Computed values

CaZnCo2F8 [Cmmm] / r2SCAN+U / Ca-projected ⟨ω$_{ph}$⟩: 246 cm-1 / Zn-projected ⟨ω$_{ph}$⟩: 185 cm-1 / Co-projected ⟨ω$_{ph}$⟩: 214 cm-1 / F-projected ⟨ω$_{ph}$⟩: 277 cm-1
Mn2As [P4/nmm] / r2SCAN / Mn-projected ⟨ω$_{ph}$⟩: 158 cm-1 / As-projected ⟨ω$_{ph}$⟩: 162 cm-1
Dy(HCO2)3 [R3m] / r2SCAN / slope of ω(P) for the highest-energy phonon: 4.6 cm-1/GPa / −∂ln ν/∂ln V for the topmost phonon mode: 0.14 / minimum Grüneisen coefficient of vibrational modes with wavenumbers of at least 50 cm-1: -1.9 / bulk modulus (K): 94 GPa
TiZr$_{2}$S$_{6}$ [C2/m], at 300 K / r2SCAN+rVV10 / a-axis phonon thermal conductivity κ$_{ph}$: 2.7 W m-1 K-1 / κ$_{L}$ along b: 5.4 W m-1 K-1 / lattice thermal conductivity along the c axis: 3.8 W m-1 K-1